Task: estimate the HSE03 result for Ti₂NbSiGe₅ (#5) (P = 4 GPa).
Answer: V/N 15.1 Å³ per atom

Q: What does r²SCAN give for the Al-Ni-Cu compound AlNi₂Cu₅ (#12) (P = 20 GPa)?
A: The V/N is 10.4 Å³ per atom.

Task: estimate the r2SCAN+rVV10 result for C₄H₄AlI₃N₂ (#2).
Answer: V/N 19.1 Å³ per atom

Q: What does LDA give for YMn2Ga2 (I4/mmm) (remark: not the ground state)?
A: The V/N is 15.9 Å³ per atom.

Task: estimate the r2SCAN+rVV10 result for ScZrFeGe₂ (scandium zirconium iron germanide) (#12).
Answer: V/N 16.7 Å³ per atom

Task: estimate the PET-OMAD-S (machine-learned potential) result for Al₄NAs₃ (#25).
Answer: V/N 19.0 Å³ per atom

Q: What does GGA-PBEsol give for Al₆N₃P₂As (#25)?
A: The V/N is 12.4 Å³ per atom.

Q: What does r²SCAN give for MnRh5Ag2 (I4/mmm) (remark: not the ground state)?
A: The V/N is 14.6 Å³ per atom.

Q: What does rev-vdW-DF2 give for TaMo₃Se₈ (tantalum molybdenum selenide) (#187) ((0001) in-plane biaxial strain of +0.8%)?
A: The V/N is 21.2 Å³ per atom.

Task: estimate the MACE-MPA-0+D3(BJ) (machine-learned potential) result for SbGaO₃ (#99).
Answer: V/N 12.7 Å³ per atom

Task: estimate the r2SCAN+D3(BJ) result for CsK2Au3Sb2 (R-3m).
Answer: V/N 31.2 Å³ per atom

Task: estimate the MACE-MPA-0 (machine-learned potential) result for Co3Cu3Sn2 (Pm) (remark: doubtful: it relaxed to a cell whose proportions differ from the given one's by over 8%).
Answer: V/N 13.4 Å³ per atom

Task: estimate the r²SCAN result for ZnGaAlS4 (I-4) (at 1 GPa).
Answer: V/N 20.5 Å³ per atom

Q: What does r2SCAN+D3(BJ) give for CdClI (C2/m)?
A: The V/N is 30.5 Å³ per atom.

Q: What does GGA-PBEsol give for the Zr-Fe-Zn compound ZrFeZn₅ (#123)?
A: The V/N is 15.6 Å³ per atom.

Task: estimate the r2SCAN+rVV10 result for the V-Cu-Ni compound V₁₂Cu₃Ni (#139).
Answer: V/N 12.6 Å³ per atom